Computed values

1. extra N atom at an interstitial site near the amorphous HfO₂/amorphous In₃GaZn₂O₈ interface, 0.6 Å into the amorphous In3GaZn2O8 from interface 2, bonded to 2 O at charge +3, bonded to 2 Hf + 1 In + 1 O at charge -1: r²SCAN (remark: one site in one model; one charge is only metastable; the glass itself may hold the carrier; includes a wider rearrangement of the stack; the same calculation in HSE06 missed its lab check) transition level above valence band of amorphous In3GaZn2O8 (0/-1) 1.67 eV